{"formula": "InTlAs₂P₄Se₁₂", "sg": "P1", "xc": "HSE", "E_mix (ref. TlAsP₂Se₆ and InAsP₂Se₆, both P21) [meV/atom]": 0.093}